{"compound": "(2×2)-O/Ru(0001) (0.25 ML, hcp hollow)", "system": "surface Ru atom (bonded to 9 Ru, and to F of the adsorbate; 1.2 Å below the adsorbate-free surface's top heavy atom; one of 2 alike) beside intact adsorbed SF4, surface coverage 0.99 nm⁻²", "method": "r²SCAN on r²SCAN+rVV10 geometries", "remark": "at best metastable, as a reacted form is lower; a bond of the surface opens", "Bader charge of Ru (ground state) [e]": 0.14, "Bader charge of Ru (with the core hole, counting its charge) [e]": -0.15, "range of the initial-state Ru 3d5/2 shifts over the like atoms (highest less lowest) [eV]": 0.29}
{"compound": "NiAl", "space_group": "Pm-3m", "system": "Ru migration by the vacancy mechanism, starting from Ru on Al's site and a vacancy of Al, whose lowest pair has Ru moved to Ni's site", "method": "r2SCAN", "Bader charge of Ru (in the lowest state) [e]": -2.42, "magnetic moment of Ru (in the lowest state) [μB]": 0, "relaxation volume (in the lowest state) [Å³]": -5.3, "shortest Ru-Al distance (in the lowest state) [Å]": 2.47, "shortest Ru-Ni distance (in the lowest state) [Å]": 2.55}
{"compound": "rhodium silicide", "space_group": "Pnma", "system": "Ru diffusing by the vacancy mechanism, Rh-site species + V_Rh pair, cell setting with b < a < c", "method": "r2SCAN", "Bader charge of Ru (at the transition state) [e]": -0.75, "magnetic moment of Ru (at the transition state) [μB]": 0, "relaxation volume (at the transition state) [Å³]": 0.3, "shortest Ru-Si distance (at the transition state) [Å]": 2.18, "shortest Ru-Rh distance (at the transition state) [Å]": 2.82}
{"compound": "trimolybdenum silicide", "space_group": "Pm-3n", "system": "Ru at the Si position", "method": "r2SCAN", "Bader charge of Ru [e]": -0.89, "magnetic moment of Ru [μB]": 0, "relaxation volume [Å³]": 3.2, "shortest Ru-Mo distance [Å]": 2.75}